According to DFT-r2SCAN, intermetallic La6RuRhPt2 in R3 (remark: metallic, and in good metals electrons carry most of the heat) has a Pugh ratio (K/G) of 2.63, a longitudinal speed of sound of 2.85 km/s, a transverse elastic wave velocity vt of 1.43 km/s, an average sound velocity of 1.61 km/s, a Debye characteristic temperature of 153 K and a glass limit of κ_lat of 0.33 W m-1 K-1. According to DFT-r2SCAN, BaZn2P2 in I4/mmm has a C11 of 142 GPa, a C12 of 17.9 GPa, a C13 of 30.3 GPa, a C33 of 108 GPa, a C44 of 23.1 GPa and a C66 of 27.5 GPa. According to DFT-r2SCAN, ZrZnGe (zirconium zinc germanide) in Pnma has an intensity reflection coefficient at 450 nm of 48 %, an intensity reflection coefficient at 550 nm of 50 %, an intensity reflection coefficient at 633 nm of 54 % and an intensity reflection coefficient at 650 nm of 54 %. At the r²SCAN+U level, NiMn(PO4)2 in R3 shows a logarithmic volume derivative of the magnetic moment of 0.32 and a hydrostatic bulk modulus of 133 GPa. According to DFT-r2SCAN, SrCa2Ag in Pnma has a net magnetization of 0.12 μ_B/atom. According to DFT-HSE06, CsLi2OsBr8 in P-1 has a theoretical Eg^dir of 1.31 eV. According to DFT-r2SCAN, Fr2Cu3SnF12 in R-3m has an ab-plane effective electron mass of 2.5 m_0. At the r²SCAN+rVV10 level, YbSe4Br6 in P-1 shows a DOS at EF with SOC of 0.52 per eV per atom.